PBEsol on HSE06 geometries gives substitutional B adjacent to substitutional O (B$_\text{C}$–O$_\text{C}$) in cubic diamond (C) (charge -2, spin 1/2, about C1 symmetry, nucleus: C with 4 C at 1.47 to 1.55 Å, 1.47 Å from the atom with the most spin, the higher in isotropic coupling's size of 2 such) an isotropic ¹³C hyperfine coupling a of -15.6 MHz, an axial ¹³C hyperfine coupling b (A∥ = a + 2b) of 0.93 MHz and a net spin on the atom (in its Voronoi cell) of 0.003 electrons.